First-principles data

At the HSE06 level, Hf on the Si site next to Sn on the Si site (Hf_Si–Sn_Si) in alpha-quartz silica in P3221, trigonal (charge +1, spin 1/2, about C1 symmetry, nucleus: Si with 4 O at 1.61 to 1.62 Å, 4.74 Å from the atom with the most spin) (remark: the isotropic part lacks core polarization) shows a ²⁹Si isotropic hyperfine coupling constant of 0.64 MHz and a ²⁹Si dipolar hyperfine coupling T (A∥ = a_iso + 2T) of -0.10 MHz.

According to PBEsol on HSE06 geometries, a Zn substitutional next to a Co interstitial (Zn_Si–Co_i) in diamond cubic silicon in Fd-3m, cubic (charge 0, spin 1/2, about Cs symmetry, nucleus: Si with 3 Si at 2.33 to 2.35 Å, 1 Co at 2.59 Å and 1 Zn at 2.60 Å, 2.59 Å from the atom with the most spin) (remark: the ground state is unsure; may be spin-contaminated; the isotropic part lacks core polarization) has a ²⁹Si isotropic hyperfine coupling constant of 4.13 MHz and a ²⁹Si dipolar hyperfine coupling T (A∥ = a_iso + 2T) of 7.16 MHz.

According to PBEsol on HSE06 geometries, B on the Si site next to Mg on the Si site (B_Si–Mg_Si) in β-silicon nitride (charge -2, spin 1/2, about Cs symmetry, nucleus: Si with 4 N at 1.72 to 1.74 Å, 1.74 Å from the atom with the most spin) (remark: the isotropic part lacks core polarization) has a ²⁹Si isotropic hyperfine coupling constant of 24.1 MHz and a ²⁹Si dipolar hyperfine coupling T (A∥ = a_iso + 2T) of -0.99 MHz.

At the DD-PBE0 on HSE06 geometries level, a P-on-In antisite defect next to Si on the In site (P_In–Si_In) in cubic indium phosphide in F-43m, cubic (charge +2, spin 1/2, about Cs symmetry, nucleus: Si with 4 P at 2.28 to 2.30 Å, part of the defect, 2.28 Å from the atom with the most spin) (remark: the isotropic part lacks core polarization) shows a ²⁹Si isotropic hyperfine coupling constant of -23.5 MHz and a ²⁹Si dipolar hyperfine coupling T (A∥ = a_iso + 2T) of -3.56 MHz.